Simulation summary

* a-Hf2Si2O5N2, reaction Si-O + H2 → Si-H + H-O of one molecule with one Si-O bond, attack on Si bonded to 1 O and 3 N, cleaving one typical 1.63 Å bond to O that bridges 2 Si at 132°: r²SCAN on r²SCAN+rVV10 geometries (remark: the same calculation in r2SCAN+rVV10 missed its lab check on reaction energies; a learned potential made the glass; the search is unsure in glasses with a metal; the attacked bond doesn't fully break) ΔrE relative to the infinitely separated molecule and glass, negative if exoergic 1.88 eV
* alpha-Al2O3 (R-3c), C on Al's site next to a vacancy of Al, charge +3, spin 5/2, about C1 symmetry, nucleus: O with 4 Al at 1.87 to 1.98 Å, 9.23 Å from the atom with the most spin: PBEsol on HSE06 geometries ¹⁷O hyperfine coupling (Axx + Ayy + Azz)/3 -3.49 MHz, anisotropic ¹⁷O hyperfine coupling constant b (A∥ = a + 2b) -5.05 MHz, oxygen-17 quadrupole coupling constant (QCC) 3.05 MHz, Voronoi atomic spin population ρ 0.160 electrons
* reaction Rh(EtCp)(CO)2* → Rh(EtCp)(CO)* + CO* on Rh(111) precovered with 7.6 CO per nm², 1.57 nm² surface supercell: harmonic transition-state theory on optB88-vdW//rev-vdW-DF2 (remark: the same calculation in rev-vdW-DF2 missed its lab check on clean surfaces' barriers; may be too fast, as any rise to the separated fragments isn't counted) log10 of the forward rate coefficient in s⁻¹ at 200 °C 12.0, log10 of the forward rate coefficient in s⁻¹ at 300 °C 12.1, log10 of the forward rate coefficient in s⁻¹ at 400 °C 12.2
* wurtzite (B4) ZnO with a bare (10-10) surface, O atom (in C3H7O; bonded to C, and to 2 Zn of the surface) of the adsorbed product of the step Ti(OiPr)4 → Ti(OiPr)3* + OiPr*, surface coverage 0.75 nm⁻²: r²SCAN ΔSCF on r²SCAN+rVV10 geometries (remark: not checked against measurements; the product may have lower forms) ΔEB O 1s vs. gas-phase Ti(OiPr)4 O bonded to C and Ti -0.62 eV, initial-state part of the O 1s shift (relative to O bonded to C and Ti in gaseous Ti(OiPr)4) 0.43 eV, final-state (screening) part of the O 1s shift (relative to O bonded to C and Ti in gaseous Ti(OiPr)4) -1.05 eV
* Si0.5Ge0.5(100)-(2×1):Cl with one Cl per dimer atom, F atom (bonded to Si and Ge of the surface) of reacted XeF2 (split into Xe (with no bond to the surface), F (on Ge and Si) and F (on Si)), surface coverage 0.82 nm⁻²: r²SCAN ΔSCF on r²SCAN+rVV10 geometries (remark: its lab check passed, but had no case like this; one random arrangement of the alloy; other products may be lower) F 1s binding energy (referenced to the vacuum level of the adsorbate-free surface, calibrated to one measured line) 691.91 eV
* pseudomorphic Si0.5Ge0.5 on Si(001), Ge atom (bonded to 2 Si at 2.40 Å and 2 Ge at 2.43 to 2.44 Å; 3.9 Å from the defect's centre; 4.9 Å into the Si0.5Ge0.5 from the interface) at a Si vacancy (charge 0; 2.1 Å into the Si0.5Ge0.5 from the interface) in a stack: r²SCAN ΔSCF on HSE06 geometries (remark: atoms' shifts narrowly missed their lab check; one small model of the interface) Ge 2p core-level shift relative to the mean binding energy inside defect-free Si0.5Ge0.5 -0.08 eV
* HZO (Pc), complex formed by aluminum at the zirconium position and scandium at the hafnium position, polar orthorhombic phase, Hf and Zr in alternate (001) planes, charge -1, spin 1/2, about C1 symmetry, nucleus: Sc with 7 O at 2.04 to 2.41 Å, part of the defect, 2.41 Å from the atom with the most spin: HSE06 hybrid DFT (remark: this charge is never the stable one) Voronoi atomic spin population ρ -0.005 electrons, s-orbital spin population in the atom's PAW sphere -0.001 electrons, site-projected net spin of p character (PAW sphere) -0.001 electrons, d contribution to the site's PAW-sphere spin magnetisation -0.005 electrons
* aluminum nitride, complex formed by scandium at the aluminum position and an aluminum vacancy, charge -2, spin 1/2, about C1 symmetry, nucleus: Al with 4 N at 1.87 to 1.90 Å, 1.87 Å from the atom with the most spin, the higher in isotropic coupling's size of 2 such: HSE06 hybrid DFT quadrupole coupling constant CQ(²⁷Al) 3.87 MHz, electric field gradient asymmetry parameter 0.79, Voronoi atomic spin population ρ 0.001 electrons, s-orbital spin population in the atom's PAW sphere -0.003 electrons, site-projected net spin of p character (PAW sphere) -0.005 electrons, d contribution to the site's PAW-sphere spin magnetisation 0.005 electrons
* Sn_4 cluster on the clean GaAs(110) surface, most stable structure located, not reacted with the substrate: r²SCAN+rVV10 in VASP (remark: this method missed its lab check; the flat form isn't level) mean adsorption energy per atom relative to free atoms (positive = exothermic) 3.02 eV
* amorphous Ga-Zn oxide (Ga:Zn = 1:5), O atom (of a hydroxyl; neighbours Zn at 1.98 Å (which has 4 O), Zn at 2.07 Å (5 O), Zn at 2.40 Å (5 O); H at 0.977 Å; 0.98 Å from the defect) at interstitial H (charge +1; as a hydroxyl; nearest metals Zn at 2.4 Å, Zn at 2.5 Å, Zn at 2.6 Å, Zn at 2.8 Å and Zn at 2.8 Å), 1 eV broadening, energy scale calibrated to ZnO's measured peak: r²SCAN with half a core hole (remark: not checked against measurements; a learned potential made the glass) oxygen K-edge photoabsorption cross section at peak 1 of 5 1.02 Mb, O K-edge absorption cross section at the 2nd of 5 peaks 1.06 Mb, absolute height of the 3rd of 5 oxygen K-edge absorption peaks 0.87 Mb, maximum cross-section of the 4th of 5 peaks in the O K-edge absorption spectrum 0.78 Mb, maximum cross-section of the 5th of 5 peaks in the O K-edge absorption spectrum 0.59 Mb
* the gas-phase protolysis WO2Cl2 + (CH3)3CNH2 → WO2((CH3)3CNH)Cl + HCl: r²SCAN-D4//ωB97X-D3(BJ) (remark: the same calculation in ωB97M-V missed its lab check on transition metals' reaction enthalpies) ΔrH(298 K) 14.9 kJ/mol
* tetragonal niobium trialuminide (I4/mmm), chlorine diffusing interstitially, highest-energy transition state of (001) in-plane migration, Cl with 3 Al and 1 Nb neighbors: r2SCAN meta-GGA lower vibrational energy ħω of Cl perpendicular to the migration path (host atoms fixed) 31 meV, vibrational quantum of Cl for the higher of two modes orthogonal to the reaction coordinate (rigid host) 55 meV
* wurtzite AlN co-doped with Li (16.7% of cation sites) and P (16.7% of cation sites), stress-free, one Al32Li8P8N48 SQS, homogeneous ferroelectric reversal along the path through the layered-hexagonal nonpolar reference: HSE06 on r²SCAN+rVV10 geometries calculated electronic band gap (at the transition state) 1.70 eV
* reaction IrCp(CO)2* → Ir(CO)2* + (Cp)* on Ir(111) precovered with 1.2 (Cp) per nm², 1.61 nm² surface supercell: rev-vdW-DF2 (remark: this method missed its lab check on clean surfaces' barriers) transition-state energy referenced to the vapor-phase reactant -2.83 eV, difference in gas-referenced transition-state energy between the covered and clean surfaces (covered − clean) 0.32 eV
* amorphous Ga-Zn-O with Ga:Zn = 5:1, O atom (bonded to 2 Ga and 1 Zn; 1.75 Å from the defect) at interstitial H (charge -1; as a hydroxyl; nearest metals Ga at 2.3 Å, Ga at 2.6 Å, Ga at 2.7 Å, Zn at 3.0 Å and Ga at 3.2 Å): HSE06 on r²SCAN geometries (remark: such values missed their lab check; a learned potential made the glass; metals trap two of the electrons; includes a lasting rearrangement of the glass) ¹⁷O quadrupolar coupling constant C_Q -4.53 MHz
* Ni2Si (Pnma), Na migration by the interstitial mechanism, axes b < a < c: optB86b-vdW on r²SCAN geometries (remark: not checked against measurements; the whole cell distorts, so it may depend on the cell's size) Em along [010] 1.26 eV, Em (3D) 1.71 eV, dissolution energy of Na at the rate-limiting saddle point (reference: bulk sodium) 6.30 eV
* AlMe2(OiPr) adsorbed on bare TiN(111), ending in Ti, coverage 1.08 per nm², intact: r²SCAN+rVV10 (remark: the program warned about an electronic state; the slab's magnetism is unchecked; the slab's magnetism is probably much exaggerated; at best metastable, as a reacted form is lower in r2SCAN+rVV10) shortest Al-Ti bond length between adsorbate and surface 2.65 Å, shortest C-Ti bond length between adsorbate and surface 2.38 Å, shortest H-Ti bond length between adsorbate and surface 2.03 Å, largest Δr(Al–C) upon adsorption 0.178 Å, largest Δr(C–H) upon adsorption 0.128 Å
* Rh in place of one Ru atom 2.3 Å below the stepped Ru(10-15) surface: BEEF-vdW on rescaled rev-vdW-DF2 geometries (remark: the same calculation in rev-vdW-DF2 missed its lab check on pure metals) substitutional energy of Rh at the Ru site (μ_Rh and μ_Ru from the pure solids) 0.13 eV, seg. energy (ref. like site at depth 3.9 Å, negative favors this site) 0.13 eV
* C_O with added H near the a-HfO2/a-InGaZn4O7 interface, 3.7 Å from interface 1 on the amorphous InGaZn4O7 side: r2SCAN meta-GGA (remark: one site in one model; includes a wider rearrangement of the stack; the passivant doesn't stay bonded at the defect; an unsure charge correction; not checked against measurements) detachment energy of hydrogen as a free atom, with the charge state staying at +5 6.60 eV
* perovskite-type SrZrO3 in which zinc replaces 1 of the strontium atoms in 8 formula units, zero stress, Pm, pseudocubic a ≤ b ≤ c: r²SCAN+rVV10 (remark: not checked against measurements) a 4.076 Å, unit cell parameter b 4.087 Å, c lattice parameter 4.091 Å, Vf.u. 68.14 Å³, mean octahedron–anion–octahedron bond angle 153.0 deg, greatest deviation of any interaxial angle from 90° 1.0 deg
* otherwise clean GaSb(110), reaction CH3* → CH2* + H* (decomposition of an adsorbed fragment; the group's H moves to a surface Ga atom that is two bonds from its site, and its C atom bonds to a surface Sb atom that is bonded to its site) at two bonded surface atoms (Ga-CH3 and Sb-H), 1.58 nm² cell: HSE06-D3(BJ)//r²SCAN+rVV10 (remark: not checked against measurements) reaction energy ΔE 1.28 eV
* amorphous In-Zn-O with In:Zn = 1:5, O atom (neighbours Zn at 1.89 Å (which has 4 O), Zn at 1.94 Å (4 O), Zn at 1.96 Å (3 O), Zn at 2.04 Å (5 O); 2.79 Å from the defect) at interstitial H (charge -1; as H on metal; nearest metals Zn at 1.7 Å, Zn at 1.7 Å, Zn at 2.9 Å, Zn at 3.1 Å and Zn at 3.2 Å): HSE06 ΔSCF on r²SCAN geometries (remark: not checked against measurements; a learned potential made the glass; usually not the lowest form at this charge; without the cell's charged background, about 0.2 eV higher per unit of positive charge) O 1s chemical shift in binding energy, referenced to the average of all O sites in the defect-free film -0.31 eV
* monoclinic IGZO (P2/m), complex formed by hafnium at the indium position and lithium at the zinc position, Ga and Zn ordered in rows, charge +1, spin 1/2, on the In site with 6 O at a mean 2.19 Å, about C1 symmetry, nucleus: Hf with 7 O at 2.05 to 2.36 Å, part of the defect, 4.34 Å from the atom with the most spin: DD-PBE0 on HSE06 geometries (remark: the isotropic part lacks core polarization) isotropic component of the ¹⁷⁷Hf hyperfine tensor -0.49 MHz, axial part (A∥ − A_iso)/2 of the ¹⁷⁷Hf hyperfine tensor 0.13 MHz
* gaseous niobium pentachloride (NbCl5), Cl atom (bonded to Nb; Cl-Nb 2.32 Å; one of 2 alike), molecule in vacuo: all-electron r²SCAN ΔSCF on r²SCAN+rVV10 geometries (remark: its lab check passed, but lacked some of these elements) ΔBE(Cl 2p3/2) vs. Cl bonded to H in HCl(g) -1.93 eV